compound	space group	functional	result
rhombohedral BaBH4I	R3m, no. 160	r2SCAN meta-GGA	largest longitudinal piezoelectric stress coefficient e 0.36 C/m²; largest longitudinal piezoelectric strain coefficient d 26.9 pC/N; largest longitudinal piezoelectric voltage coefficient g 381.9 mV m/N; largest piezoelectric shear coefficient of any cut 29.8 pC/N; hydrostatic piezoelectric coefficient 4.3 pC/N; largest coupling k² of a plate's longitudinal thickness vibration 8.3 %
orthorhombic NaAlI4 (sodium aluminum iodide)	Pmn21, no. 31	r2SCAN+rVV10	largest longitudinal piezoelectric stress coefficient e 0.16 C/m²
trigonal ZnCl2 (zinc(II) chloride)	P3121, no. 152	DFT (PBEsol)	largest longitudinal piezoelectric stress coefficient e 0.06 C/m²; largest longitudinal piezoelectric strain coefficient d 9.6 pC/N; largest longitudinal piezoelectric voltage coefficient g 186.5 mV m/N; largest piezoelectric shear coefficient of any cut 21.2 pC/N; hydrostatic piezoelectric coefficient 0.0 pC/N; largest coupling k² of a plate's longitudinal thickness vibration 0.5 %
tetragonal LiInI4 (lithium tetraiodoindate)	I-4, no. 82	DFT-LDA	largest longitudinal piezoelectric stress coefficient e 0.10 C/m²; largest longitudinal piezoelectric strain coefficient d 6.7 pC/N; largest longitudinal piezoelectric voltage coefficient g 115.4 mV m/N; largest piezoelectric shear coefficient of any cut 21.8 pC/N; hydrostatic piezoelectric coefficient 0.0 pC/N; largest coupling k² of a plate's longitudinal thickness vibration 0.7 %
monoclinic LiAlI4 (lithium aluminum iodide)	Pc, no. 7	r2SCAN+rVV10	largest longitudinal piezoelectric stress coefficient e 0.10 C/m²; largest longitudinal piezoelectric strain coefficient d 6.8 pC/N; largest longitudinal piezoelectric voltage coefficient 170.0 mV m/N; largest piezoelectric shear coefficient of any cut 15.2 pC/N; hydrostatic piezoelectric coefficient 1.5 pC/N; largest coupling k² of a plate's longitudinal thickness vibration 1.0 %